[GGA-PBEsol] trigonal Mg2Pd3Sb (magnesium palladium antimonide) (P-3m1): bulk modulus B = 116 GPa
[HSE06 hybrid DFT] tetragonal V-Mo-Ru compound VMoRu (100) surface (P4/nmm), thickness t = 12.1 Å: vacuum work function = 3.7 eV